Calculated properties

According to r²SCAN, ZnPtSbO6 (P-31c) has a magnitude of ms(Pt) with SOC of 0.13 Bohr magnetons and a net spin moment with SOC of 0.56 μB per formula unit.

According to r²SCAN, HfTi2Al2 (P4/mbm) has a 5d orbital population per Hf atom (occupied states) of 3.0, a band center ε_5d − EF of occupied Hf states of -1.45 eV, a 3d orbital population per Ti atom (occupied states) of 3.0, a band center ε_3d − EF of occupied Ti states of -1.19 eV, a 3p orbital population per Al atom (occupied states) of 2.4 and a band center ε_3p − EF of occupied Al states of -2.50 eV.

According to r²SCAN+rVV10, AsPSe4 (#15) has a splitting of the top two valence bands of 0.34 eV.

At the r²SCAN level, RbGeIO6 (#149) shows a hole effective mass in the ab plane of 15 m₀ and a hole mass parallel to the c-axis of 30 m₀.

At the r²SCAN + SOC level, Cs3RbV2O7 (#12) shows a valence-band spin-splitting energy of 0.00 meV, a linear-in-k valence-band spin-splitting parameter of 0.00 eV Å, a SOC-induced conduction-band spin splitting of 0.00 meV and a spin-splitting coefficient α for conduction electrons of 0.00 eV Å.

According to r²SCAN, Zr2ON2 (#1) has a Pugh's ductility index (B/G) of 2.13, a longitudinal speed of sound of 7.73 km s⁻¹, a transverse sound velocity of 4.15 km s⁻¹, a Debye sound velocity vD of 4.64 km s⁻¹, a characteristic Debye temperature Θ of 586 K and a κL,min of 1.6 W m-1 K-1.

At the r²SCAN+rVV10 level, Sr3TeSe2 (#71) shows an average electron effective mass of 0.39 m₀.

At the HSE06 level, Ag3OF (#14) shows a computed direct band gap of 1.12 eV and a computed electronic band gap Eg with SOC included of 0.94 eV.